First-principles data

DFT (PBEsol) run on Ru2IrNi (P2/m), at 5 GPa finished: unit cell dimension a = 4.493 Å, unit cell dimension b = 2.641 Å, c lattice constant = 4.540 Å, theoretical density = 14.77 g/cc, average nearest-neighbor distance = 2.606 Å, min. Ni–1NN distance = 2.606 Å